The reaction C3H4F3S* → C3H4F3* + S* at a full inhibitor layer of CF3C2H4SH (bound by CF3C2H4SH → C3H4SF3* + ½ H2; 6.1 per nm²) on Cu(111) (clean surface) (1.48 nm² periodic slab model) was studied in r2SCAN+rVV10 (remark: a structure isn't fully relaxed), where its partial charge of the reacting Cu atom at the transition state from Bader analysis equals 0.31 e, its partial charge of the reacting C atom at the transition state from Bader analysis equals -0.15 e and its partial charge of the reacting S atom at the transition state from Bader analysis equals -0.60 e.